DFT results

a-InGaZnO₄ at a low density of 4.75 g/cm³, O atom (bonded to 2 In and 1 Ga; 2.99 Å from the defect) at an O vacancy holding one H (charge -1; as H on metal; the missing O was bonded to 2 In and 1 Zn; nearest metals Zn at 1.8 Å, In at 2.3 Å, In at 2.3 Å, Ga at 3.2 Å and Ga at 3.7 Å); LAK on r2SCAN geometries (remark: such values missed their lab check; a learned potential made the glass; metals trap two of the electrons, and in HSE06 such forms are almost never as stable as charge +1); ¹⁷O C_Q 5.04 MHz
interstitial H in amorphous In-Ga-Zn oxide (In:Ga:Zn = 1:3:2), 168-atom sample no. 1; HSE06 (relaxed in HSE06) + transition-state theory with r2SCAN prefactors (remark: a learned potential made the glass; the activation energy is too high, to judge by measurements); log10 of the defect diffusion coefficient in cm²/s at 100 °C, with the Fermi level at the CBM and trapping at charge -1 -19.8; log10 of the defect diffusion coefficient in cm²/s at 200 °C, with the Fermi level at the CBM and trapping at charge -1 -15.8; log10 of the defect diffusion coefficient in cm²/s at 300 °C, with the Fermi level at the CBM and trapping at charge -1 -13.2; log10 of the defect diffusion coefficient in cm²/s at 400 °C, with the Fermi level at the CBM and trapping at charge -1 -11.4